{"formula": "a-InGaO (In:Ga = 1:2)", "case": "Ga atom (bonded to 4 O; 2.41 Å from the defect) at an O vacancy holding two H (charge +2; as one H on metal and a hydroxyl; the missing O was bonded to 4 Ga; nearest metals Ga at 1.8 Å, Ga at 2.0 Å, Ga at 2.2 Å, Ga at 2.2 Å and Ga at 3.3 Å)", "xc": "r²SCAN", "remark": "such values missed their lab check; a learned potential made the glass", "quadrupole coupling C_Q of ⁷¹Ga [MHz]": 29.4, "field-gradient asymmetry η": 0.72}
{"formula": "amorphous InGaZnO4 (cooled at 3 K/ps)", "case": "Ga atom (bonded to 4 O at 1.81 to 1.85 Å), defect-free, quenched sample 8", "xc": "r²SCAN", "remark": "such values missed their lab check; a learned potential made the glass; the sign means little, as η is near 1", "quadrupole coupling C_Q of ⁷¹Ga [MHz]": 8.6, "field-gradient asymmetry η": 0.95}
{"formula": "amorphous In-Ga-Zn oxide (In:Ga:Zn = 1:3:6)", "case": "Ga atom (bonded to 4 O; 3.95 Å from the defect) at an O vacancy holding two H (charge +2; as one H on metal and a hydroxyl; the missing O was bonded to 1 In, 1 Ga and 1 Zn; nearest metals Ga at 2.1 Å, Zn at 2.5 Å, In at 2.7 Å, Zn at 3.3 Å and Ga at 3.5 Å)", "xc": "r²SCAN", "remark": "such values missed their lab check; a learned potential made the glass", "quadrupole coupling C_Q of ⁷¹Ga [MHz]": 22.3, "field-gradient asymmetry η": 0.89}
{"formula": "a-InGaO (In:Ga = 1:5)", "case": "Ga atom (bonded to 4 O at 1.80 to 1.89 Å), defect-free, melt-quenched sample 2", "xc": "LAK on r²SCAN geometries", "remark": "such values missed their lab check; a learned potential made the glass", "quadrupole coupling C_Q of ⁷¹Ga [MHz]": -18.1}
{"formula": "a-In–Ga–Zn–O with cation ratio In:Ga:Zn = 1:2:1", "case": "Ga atom (bonded to 4 O; to 5 O without the defect; 2.50 Å from the defect) at an O vacancy holding one H (charge +1; as H on metal; the missing O was bonded to 1 In, 2 Ga and 1 Zn; nearest metals Ga at 1.8 Å, In at 2.0 Å, Ga at 2.5 Å, Zn at 2.6 Å and Ga at 3.7 Å)", "xc": "r²SCAN", "remark": "such values missed their lab check; a learned potential made the glass", "quadrupole coupling C_Q of ⁷¹Ga [MHz]": -24.1, "field-gradient asymmetry η": 0.20}
{"formula": "amorphous Ga2O3", "case": "Ga atom (bonded to 5 O at 1.92 to 1.99 Å) (the higher in coupling of 2 such), defect-free, quenched sample 2", "xc": "r²SCAN", "remark": "such values missed their lab check; a learned potential made the glass", "quadrupole coupling C_Q of ⁷¹Ga [MHz]": -13.2, "field-gradient asymmetry η": 0.88}
{"formula": "a-In–Ga–Zn–O with cation ratio In:Ga:Zn = 1:3:2", "case": "Ga atom (bonded to 4 O; 2.39 Å from the defect) at interstitial H (charge +1; as a hydroxyl; nearest metals Ga at 2.4 Å, Ga at 2.5 Å, Ga at 2.5 Å, Ga at 2.7 Å and In at 3.2 Å)", "xc": "LAK on r²SCAN geometries", "remark": "such values missed their lab check; a learned potential made the glass", "quadrupole coupling C_Q of ⁷¹Ga [MHz]": -17.6}
{"formula": "a-GaZnO (Ga:Zn = 5:1)", "case": "Ga atom (neighbours O at 1.82, 1.89, 1.91 and 1.92 Å; nearest metal Ga at 3.11 Å; 1.91 Å from the defect) at an O vacancy (charge +2; the missing O was bonded to 4 Ga; nearest metals Ga at 1.9 Å, Ga at 2.1 Å, Ga at 2.2 Å, Ga at 2.4 Å and Ga at 3.6 Å)", "xc": "HSE06 on r²SCAN geometries", "remark": "such values missed their lab check; a learned potential made the glass", "quadrupole coupling C_Q of ⁷¹Ga [MHz]": -21.5, "field-gradient asymmetry η": 0.31}